First-principles data

Formula & Symmetry & System & Method & Theoretical band gap [eV] \\
\hline
ordered Sb2S0.5Se0.5Te2 & Cm, monoclinic & - & HSE06+D3(BJ) & 0.75 \\
MnFeNiGa & F-43m, cubic & under 10 GPa & HSE06 & 0.00 \\